- RhNi4CuAl6 (space group Amm2), neutral Ni vacancy (site 1 of 4), 24-atom cell, from the pure elements: SevenNet-l3i5 (machine-learned potential) energy of formation 1.09 eV
- Hf2NbSiC4 (space group Pmc21), neutral Hf vacancy (site 1 of 2), 32-atom cell, from the pure elements: DFT (LDA) (remark: doubtful: it includes the strain energy of another functional's geometry) energy of formation 5.76 eV
- TiTaC (space group #160), neutral point defect V_C (site 1 of 2), 24 atoms per supercell, pure elements as reference: DFT (r2SCAN) energy of formation 2.77 eV
- Ti2Ir2NiCuGa2 (space group #115), neutral point defect Ti_Cu, 32 atoms per supercell, pure elements as reference: DFT (PBEsol) energy of formation -0.72 eV
- ordered Sn0.4375Si0.5625 (space group #8), neutral point defect Sn_Si (site 2 of 9), Si-rich limit, 48-atom supercell: DFT (r2SCAN) energy of formation -0.31 eV
- CaPtAs (space group #187), neutral point defect Pt_As, 24 atoms per supercell, pure elements as reference: hybrid DFT (HSE06) (remark: doubtful: it includes the strain energy of another functional's geometry) energy of formation 1.72 eV
- HfPt6Ag (space group #123), neutral point defect V_Hf, 32 atoms per supercell, pure elements as reference: r²SCAN+SOC (remark: doubtful: it includes the strain energy of another functional's geometry) energy of formation 5.74 eV
- Mg3MoN4 (space group #12), neutral point defect V_N (site 2 of 3), 48 atoms per supercell, pure elements as reference: DFT (PBEsol) energy of formation 3.08 eV